huntite-type TmAl3B4O12, neutral boron vacancy defect (site 1 of 2), 40-atom cell, chemical potentials of the pure elements
functional: r2SCAN
remark: doubtful: the cell isn't fully relaxed
E_f: 11.73 eV

Hf2TiGe2 in P4/mbm, neutral N interstitial, 30-atom cell, from the pure elements
functional: HSE06
remark: doubtful: it includes the strain energy of another functional's geometry
E_f: -3.07 eV

Ga3SiCN3 in Pm, #6, neutral carbon vacancy defect, 32-atom cell, chemical potentials of the pure elements
functional: LDA
remark: doubtful: it includes the strain energy of another functional's geometry
E_f: 4.49 eV

LiCuIn2S4 in I-4, neutral Li vacancy, 40-atom cell, from the pure elements
functional: MS1
remark: doubtful: it includes the strain energy of another functional's geometry
E_f: 3.07 eV

InGa5As6 in P-4m2, #115, neutral gallium vacancy defect (site 2 of 3), 24-atom cell, chemical potentials of the pure elements
functional: rev-vdW-DF2
remark: doubtful: it includes the strain energy of another functional's geometry
E_f: 2.72 eV

W4Mo2C3 in Cm, #8, neutral molybdenum-on-tungsten antisite (site 3 of 3), 27-atom cell, chemical potentials of the pure elements
functional: r²SCAN+SOC
E_f: -0.21 eV

Sr2AuZn4Sn3 in P-4m2, #115, neutral tin vacancy defect (4-fold site), 30-atom cell, chemical potentials of the pure elements
functional: HSE06
remark: doubtful: it includes the strain energy of another functional's geometry
E_f: 1.15 eV

Ta6Nb2CN3 in P2/m, neutral Ta vacancy (site 2 of 3), 24-atom cell, from the pure elements
functional: PET-OMat-S (machine-learned potential)
E_f: 2.08 eV

ordered CoGe0.5Si0.5 in R3, #146, neutral cobalt vacancy defect (site 3 of 4), 32-atom cell, chemical potentials of the pure elements
functional: PBEsol
E_f: 1.30 eV

Sc2ZrNiCu2Al3 in Amm2, #38, neutral zirconium-on-copper antisite, 36-atom cell, chemical potentials of the pure elements
functional: r²SCAN+rVV10+SOC
remark: doubtful: it includes the strain energy of another functional's geometry
E_f: 2.71 eV

Ag4Zn3 in I4/mmm, neutral Zn vacancy (next to 8 Ag and 4 Zn), 35-atom cell, Zn-rich
functional: PET-MAD-S 1.6 (machine-learned potential)
remark: doubtful: it relaxed to a cell whose proportions differ from the given one's by over 8%
E_f: 0.74 eV

NaRhSe2 in R-3m, neutral Rh-on-Na antisite, 28-atom cell, from the pure elements
functional: PBEsol
E_f: 3.36 eV